Sn₆NiCo (space group C2/m) by r2SCAN → elastic constant C11 147 GPa, elastic constant C12 43.9 GPa, elastic constant C13 48.8 GPa, elastic constant C22 129 GPa, elastic constant C23 62.2 GPa, elastic constant C33 127 GPa
Fe3Ni3Si2 (space group Pmmm) by r2SCAN → maximum spin moment within an atomic sphere 2.59 μB